Calculated properties

DFT (r2SCAN) run on orthorhombic La₃Rh₂Ge₃ (Cmcm) finished: mean atoms-in-molecules (AIM) basin volume for La = 23.1 Å3, mean atoms-in-molecules (AIM) basin volume for Rh = 22.5 Å3, mean atoms-in-molecules (AIM) basin volume for Ge = 23.3 Å3
DFT (r2SCAN) run on orthorhombic Mg₂Rh₂Ge (Immm) finished: n(Rh 4d) per atom summed over filled states = 8.7, normalized first moment of the occupied Rh 4d projected density of states about EF = -2.56 eV, n(Ge 4s) per atom summed over filled states = 1.5, normalized first moment of the occupied Ge 4s projected density of states about EF = -9.36 eV, n(Ge 4p) per atom summed over filled states = 3.0, normalized first moment of the occupied Ge 4p projected density of states about EF = -4.21 eV
DFT (r2SCAN) run on rhombohedral Na₄RuH₆ (R3̄c) finished: electron DOS mass mde = 1.4 m₀, CB effective density of states at 300 K = 4.1e+19 cm^-3, energy separation between the two lowest conduction bands = 0.00 eV, hole effective mass = 14 m₀, m*_DOS,h = 27 m₀, Nv at 300 K = 3.5e+21 cm^-3
DFT (r2SCAN) run on orthorhombic Ti₄InBi (Cmmm) (remark: metallic, and in good metals electrons carry most of the heat) finished: K/μ = 3.01, speed of sound (longitudinal) = 4.40 km/s, transverse acoustic velocity = 2.11 km/s, average elastic wave velocity vm = 2.37 km/s, ΘD = 265 K, minimum phonon thermal conductivity = 0.68 W/m-K
r2SCAN+rVV10 shifted to the HSE06 gap run on monoclinic C₅H₆ClCrNO₃ (Cc) finished: refractive index at 589 nm in a direction 38° from the a axis = 1.73, n (λ = 589 nm, E at 33° to c) = 1.99, nb(589 nm) = 1.99
DFT (r2SCAN) run on NbGaAl (Cmcm) finished: mean atoms-in-molecules (AIM) basin volume for Nb = 17.1 Å3, mean atoms-in-molecules (AIM) basin volume for Ga = 16.9 Å3, mean atoms-in-molecules (AIM) basin volume for Al = 14.6 Å3
DFT (r2SCAN) run on CaAu2Sb (Fm-3m) finished: 3d-projected local density of states at the Fermi level per eV per calcium atom = 0.31, 5d-projected local density of states at the Fermi level per eV per gold atom = 0.094, 5s-projected local density of states at the Fermi level per eV per antimony atom = 0.073, 5p-projected local density of states at the Fermi level per eV per antimony atom = 0.69
DFT (r2SCAN) run on Y2Fe2Al2C (C2/m) finished: main component Vzz of the EFG tensor at Y = -3.80 ×10²¹ V/m², η of the EFG at Y = 0.84, main component Vzz of the EFG tensor at Fe = -4.55 ×10²¹ V/m², η of the EFG at Fe = 0.32, main component Vzz of the EFG tensor at Al = -1.61 ×10²¹ V/m², η of the EFG at Al = 0.92
DFT (r2SCAN) run on orthorhombic CaScO(BO₃) (Pnma) finished: ΔE(VB1–VB2) = 0.06 eV
DFT (r2SCAN) run on YNpGe2O8 (I-4m2) finished: electron effective mass = 3.40 m₀
DFT (r2SCAN) run on hexagonal K₃Si(NO₃)F₆ (P6₃/mmc) finished: n(O 2p) per atom summed over filled states = 4.5, normalized first moment of the occupied O 2p projected density of states about the VBM = -2.94 eV, n(F 2p) per atom summed over filled states = 5.7, normalized first moment of the occupied F 2p projected density of states about the VBM = -3.84 eV
DFT (r2SCAN) run on tetragonal MgNi₂Si₂ (I4/mmm) finished: g(EF) = 0.47 per eV per atom
DFT (r2SCAN) run on NiAsF (P21) finished: elastic constant C44 = 62.4 GPa, elastic constant C55 = 34.2 GPa, elastic constant C66 = 52.7 GPa, elastic constant C15 = -0.1 GPa, elastic constant C25 = -3.8 GPa, elastic constant C35 = -1.6 GPa
r2SCAN+U run on tetragonal SrNi₂Fe₂O₇ (I4/mmm) finished: intraband plasma frequency = 2.34 eV, root-mean-square Fermi velocity = 3.49 ×10⁵ m/s, ρ0 × λ = 31.6 ×10⁻¹⁶ Ω m², ωp,min = 0.61 eV, ωp,max = 2.83 eV, ρλ product along the best axis = 21.5 ×10⁻¹⁶ Ω m²
DFT (r2SCAN) run on cubic MnFeIrGa (F4̄3m) finished: N(EF) with SOC = 0.86 per eV per atom
r2SCAN + SOC run on Sr2MnTaO6 (C2/m) finished: MAE/V = 1.18 MJ/m³, magnetic anisotropy energy (MAE) = 0.92 meV per magnetic atom